DFT results

| compound | symmetry | case | method | remark | forward hop barrier [eV] |
|---|---|---|---|---|---|
| tantalum disilicide | P6₂22 | hop of a host Ta atom into an adjacent Ta vacancy, hop length 3.24 Å, hop vector (0.5, 0, -0.33) in units of the lattice vectors a, b, c | RPBE | not checked against measurements | 5.27 |